First-principles data

## zinc-blende ZnS in F-43m, no. 216, point defect O_i, in the energetically most favorable arrangement on its migration route
PBEsol results
remark: not checked against measurements
relaxation volume (charge 0): 11.3 Å³

## bare Ge(100) in the p(2×2) buckled-dimer reconstruction, reaction SiHCl3 → SiHCl2* + Cl*, surface cell area 1.28 nm²
optB88-vdW//r2SCAN+rVV10 results
remark: not checked against measurements
reaction energy (from the separated reactants to the adsorbed products): -1.48 eV

## amorphous organosilicate dielectric (SiCOH) averaging 0.33 methyl groups per silicon atom (simulated as Si30C10O55H30), reaction Si-O + H2O → Si-OH + H-O of one molecule with one Si-O bond, representative scissile bond of 1.6 Å, attacked Si center 4-fold coordinated by O, departing O 2-fold by Si with a bond angle of 164°
PBE0-D3(BJ) on r2SCAN+rVV10 geometries results
remark: barely checked against measurements; the glass is a bond-switching model; probably about 0.2 eV too low, to judge by coupled cluster on molecules; a higher saddle may lie on the way
transition-state energy (relative to the free gas and the empty glass): 1.65 eV
activation barrier (from the molecule's lowest state beside the bond): 1.95 eV

## polar Pca2₁ phase of ZrO2 with 12.5 cat.% Bi and compensating vacancies on 3.12% of O sites, fully relaxed, single Zr28Bi4O62 SQS
r2SCAN results
remark: not checked against measurements
mean optical permittivity: 5.17

## the aqueous cleavage of the Si-O bond of SiF3-OSi(OH)3 (a cluster model of SiO2) by water (helped by NH3), 3 further explicit waters, etchant at 1 mol/L, associative path
r2SCAN-D4/SMD//B3LYP-D4 results
remark: this method missed its lab check
Gibbs energy barrier at 25 °C (largest rise from the reactants or any minimum reached first): 58.2 kJ/mol
log10 of the Eyring rate per bond in s⁻¹ (25 °C, 1 mol/L of etchant): 2.6

## H2 adsorbed on the (111) face of iridium after preadsorption of 2.5 C5H4CH3 groups per nm², supercell area of 1.61 nm²
r2SCAN+rVV10//rev-vdW-DF2 results
remark: the same calculation in rev-vdW-DF2 missed its lab check on clean surfaces
adsorption energy (negative if bound): -0.06 eV

## clean NiSi(010) (Pnma setting, b the shortest axis), O atom (bonded to H and C, and to Si of the surface; donating an H bond to O) of intact adsorbed acetylacetone (enol), surface coverage 0.89 nm⁻²
r2SCAN on r2SCAN+rVV10 geometries results
remark: the thin slab distorts; the surface is metastable, as it has a lower form
Bader charge of O (ground state): -1.34 e
Bader charge of O (with the core hole, counting its charge): -0.85 e
adsorbate's gain of Bader electrons with the core hole (which overstates the charge transfer): 0.49

## SiH3OC(CH3)(CHC(CH3)(O)) adsorbed on Cu(111)
detailed balance with unit sticking on rev-vdW-DF2 results
remark: this method missed its lab check on binding energies; a lower, chelated state may have been missed; some starts fell apart, so it may be short-lived
log10 of the desorption rate constant in s⁻¹ (200 °C): 9.9
log10 of the desorption rate constant in s⁻¹ (300 °C): 11.1
log10 of the desorption rate constant in s⁻¹ (400 °C): 12.0

## SiO2 glass, one H2 molecule, bottleneck of one cell, ring = 9 Si + 9 O, d(bottleneck center–nearest atom) = 2.25 Å in the unperturbed host, guest–host d_min = 2.18 Å for H···O
r2SCAN on r2SCAN+rVV10 geometries results
remark: not checked against measurements; a learned potential made the glass
barrier to permeation (highest point of the easiest path through the glass, relative to the free gas): 0.40 eV
barrier to diffusion (highest point of the easiest path through the glass, relative to the lowest site): 0.44 eV

## an extra Al atom in amorphous Zn2SiO4, charge +3, Fermi level at mid-gap, mean over cells' lowest sites
PBEsol on r2SCAN geometries results
remark: not checked against measurements; a learned potential made the glass
solution energy (against bulk Al): -5.23 eV
solution energy (against a free Al atom): -9.04 eV

## NaCl in Fm-3m, cleavage on the (110) plane, cut between atomic planes 1.98 Å apart, with Na and Cl outermost on both sides
r2SCAN results
rigid separation energy (at a rigid opening of 0.15 Å): 0.018 J/m²
rigid separation energy (at a rigid opening of 0.3 Å): 0.068 J/m²
rigid separation energy (at a rigid opening of 0.45 Å): 0.131 J/m²
rigid separation energy (at a rigid opening of 0.54 Å): 0.173 J/m²
rigid separation energy (at a rigid opening of 0.6 Å): 0.204 J/m²
rigid separation energy (at a rigid opening of 0.8 Å): 0.301 J/m²

## a-InZnO (In:Zn = 1:3), In atom (with a share of the trapped electrons; neighbours O at 2.11, 2.14 and 2.15 Å; nearest metal Zn at 2.59 Å; 2.41 Å from the defect) at interstitial H (charge -1; as a hydroxyl; nearest metals In at 2.4 Å, Zn at 2.5 Å, Zn at 2.6 Å, Zn at 2.8 Å and Zn at 2.9 Å)
HSE06 ΔSCF on r2SCAN geometries results
remark: not checked against measurements; a learned potential made the glass; it may ionize in a larger cell; metals trap two of the electrons, and in HSE06 such forms are almost never as stable as charge +1; includes a lasting rearrangement of the glass; without the cell's charged background, about 0.2 eV higher per unit of positive charge
core-level In 3d binding-energy shift (relative to its element's mean in the defect-free film): -0.61 eV

## gaseous V(OMe)3, name: trimethoxovanadium
ωB97M-V//ωB97X-D3(BJ) results
V 3d share of the extra electron's orbital in the relaxed anion: 79 %
V 4s share of the extra electron's orbital in the relaxed anion: 15 %
root-mean-square radius of the extra electron's orbital in the relaxed anion: 1.3 Å

## wurtzite-structure GaN with 16.7% of its cation sites occupied by B, (0001) layer, -2% biaxial strain, one quasi-random Ga40B8N48 structure, lowest polarization-inversion path found with no constraint on the path, 48 formula units
HSE06 on r2SCAN+rVV10 geometries results
computed band gap (at the transition state): 3.8 eV

## adlayer of RuCp on Ru/Si-terminated CsCl-type RuSi(110), supercell area of 0.97 nm²
RPBE//rev-vdW-DF2 results
remark: not checked against measurements; at best metastable in rev-vdW-DF2; a forced packing, past saturation
mean formation energy per adsorbate (5.1 per nm², against Ru(s), CH4(g) and H2(g)): 8.36 eV

## amorphous-like RuO2 layer on Ru(0001) with 3.8 surface OH per nm² (modelling Ru's native oxide), reaction Ru(tmm)(CO)3 → Ru(tmm)(CO)2* + CO (Ru(tmm)(CO)3 = tricarbonyl(trimethylenemethane)ruthenium) at a full inhibitor layer of bis(dimethylamino)dimethylsilane (bound by SiMe2(NMe2)2 + H* → SiC4H12N* + C2H7N; 1.9 per nm²), less one molecule per cell,, 1.57 nm² supercell, gas pressure 10 Pa
transition-state theory on optB88-vdW//r2SCAN+rVV10 results
remark: not checked against measurements; an unconfirmed saddle; its electronic state is in doubt; one patch of a glass that a learned potential made; with estimated vibrations
log10 of the rate constant of the reaction from the adsorbed state in s⁻¹ (250 °C): -1.8

## Cu2O(100) model of the Cu native oxide, with 5.6 bridging OH sites per nm², reaction O-H* + HfCl4 → O-HfCl3* + HCl at a full inhibitor layer of acetic acid (bound by AcOH + OH* → C2H3O2* + H2O; 5.6 per nm²), less one molecule per cell,, surface cell area 1.43 nm²
r2SCAN+rVV10 results
remark: an unconfirmed saddle
reacting H-Cl distance at the transition state: 1.44 Å
reacting Hf-O distance at the transition state: 2.05 Å
reacting O-H distance at the transition state: 1.39 Å
reacting Hf-Cl distance at the transition state: 2.75 Å

## reaction Cu(hfac)2* → Cu(CF3C(O)CC(CF3)O)(hfac)* + H* on Al-terminated θ-CuAl2(001) precovered with 21.9 Cu per nm², 1.83 nm² cell, hfac: hexafluoroacetylacetonate
RPBE//rev-vdW-DF2 results
remark: the surface itself rearranges; counts from the reactant's rearranged layer; the layer is metastable
energy of the transition state relative to the gas-phase reactant: 1.42 eV

## tetragonal BaTiO3 in P4mm, interstitial As, with the pure elements as reservoirs
r2SCAN with HSE06 band edges results
remark: the perfect host is probably unstable at 0 K; a lower state may be missing; not checked against measurements
formation energy with Fermi level in mid gap: 3.46 eV
most stable charge with Fermi level in mid gap: 3 e

## amorphous InGaZnO4 (cooled at 270 K/ps), O atom (bonded to 1 Ga and 2 Zn; 3.46 Å from the defect) at an O vacancy (charge +2; the missing O was bonded to 3 In and 1 Zn; nearest metals In at 1.8 Å, Zn at 2.2 Å, In at 2.4 Å, In at 2.6 Å and Zn at 3.3 Å)
r2SCAN results
remark: not checked against measurements; a learned potential made the glass; includes a lasting rearrangement of the glass; without the cell's charged background, about 0.2 eV higher per unit of positive charge; with the core hole its sign may differ
initial-state O 1s binding-energy shift (relative to its element's mean in the defect-free film): -0.24 eV
initial-state O 1s binding-energy shift (relative to the same atom without the defect): -0.06 eV

## threefold-coordinated Si atom bonded to two N and one O, close to the Si4O5N2/Si(001) interface, 1.9 Å into the amorphous Si4O5N2 from interface 1, total charge 0, reaction: Si-H + HCl → Si-Cl + H2
r2SCAN + transition-state theory with a kT/h prefactor results
remark: one path at one site in one model; not checked against measurements
log10 of the zero-point-corrected forward rate per second (at 125 °C): -8.9
log10 of the zero-point-corrected forward rate per second (at 400 °C): 0.2
log10 of the zero-point-corrected reverse rate per second (at 125 °C): -14.3
log10 of the zero-point-corrected reverse rate per second (at 400 °C): -2.9

## aqueous [VF4(H2O)2]²⁻ ion, distorted octahedral, quartet
ωB97M-V/SMD//B3LYP-D4 with no outer waters results
HOMO energy: -6.009 eV
LUMO energy (may be a diffuse state): 0.900 eV
continuum solvation energy: -931.8 kJ/mol
dipole moment (about the center of mass): 8.25 D

## In-Ga-Zn oxide (amorphous, 10:1:1 metal atomic ratio), Zn atom (bonded to 4 O; 3.76 Å from the defect) at an O vacancy (charge +2; the missing O was bonded to 2 In and 1 Ga; nearest metals In at 2.0 Å, In at 2.2 Å, Ga at 2.3 Å, In at 3.6 Å and Zn at 3.8 Å)
LAK on r2SCAN geometries results
remark: such values missed their lab check; a learned potential made the glass; includes a lasting rearrangement of the glass
quadrupole coupling C_Q of ⁶⁷Zn: 27.1 MHz

## reaction Ni(tmeda)Cl2* → Ni(CH3N(CH3)CH2CHN(CH3)CH3)Cl2* + H* on Si-terminated NiSi2(111), tmeda: tetramethylethylenediamine
RPBE//rev-vdW-DF2 results
remark: may be bound too weakly, as this method favours another spin; a much lower path may exist; it probably has a faster way to split
activation barrier from the adsorbed reactant: 2.22 eV
energy of the transition state relative to the gas-phase reactant: 2.01 eV